Calculated properties

[r²SCAN] Ge, point defect C(Ge), expt. lattice, Q = 0: Bader charge of Ge (mean over 4 atoms 2.1 Å from the defect's centre) = 0.33 e, Bader charge of Ge (mean over 11 atoms 3.9 Å from the defect's centre) = -0.01 e, Bader charge of Ge (mean over 4 atoms 4.7 Å from the defect's centre) = -0.01 e